Simulation summary

At the harmonic transition-state theory on r2SCAN+rVV10//rev-vdW-DF2 level, the reaction Zn(C2H5)2Cl* + RuCl3* → Ru(C2H5)Cl3* + Zn(C2H5)Cl* on Ru(0001) (remark: the same calculation in rev-vdW-DF2 missed its lab check on barriers; only an estimate, as no saddle converged; a reactant or product has no intact minimum) shows a log₁₀(k$_1$/s⁻¹), forward step, per site with θ = 1 for each adsorbed reactant, T = 200 °C of 10.9, a log₁₀(k$_1$/s⁻¹), forward step, per site with θ = 1 for each adsorbed reactant, T = 300 °C of 11.1 and a log₁₀(k$_1$/s⁻¹), forward step, per site with θ = 1 for each adsorbed reactant, T = 400 °C of 11.3. According to harmonic transition-state theory on RPBE//rev-vdW-DF2, the reaction Mo(PhEt)2* → Mo(cyclo[C(CHCH3)CHCHCHCHCH])(PhEt)* + H* on Mo(110) precovered with 4.6 O per nm² (1.75 nm² cell, PhEt: ethylbenzene) (remark: may be too fast, as any rise to the separated fragments isn't counted; the reactant is unbound in this method, so this means little) has a log10 of the forward rate coefficient in s⁻¹ at 200 °C of 10.4, a log10 of the forward rate coefficient in s⁻¹ at 300 °C of 10.9 and a log10 of the forward rate coefficient in s⁻¹ at 400 °C of 11.3.